compound & space group & functional & result \\
\hline
TiGeSi & C2/c, No. 15 & DFT-r2SCAN & incompressibility 135 GPa \\
C13H17NO3 & P-1, No. 2 & r2SCAN+rVV10 & shear modulus G 5.8 GPa; elastic modulus 15.0 GPa; Poisson's ratio ν 0.31; crystal density 1.35 g/cm³; modulus of hydrostatic compression 12.0 GPa; universal anisotropy 2.5 \\
C8H10O4 & P-1, No. 2 & DFT-HSE06 & calculated E_gap 3.30 eV \\
AlZr2N & P63/mmc, No. 194 & DFT-r2SCAN & atomic volume 16.4 Å³/atom \\